DFT results

Q: What does PBEsol with ACBN0's U's give for LiVO3 [P2_1/c]?
A: The mean Hubbard parameter U for the p states of the most electronegative anion (ACBN0) is 8.3 eV.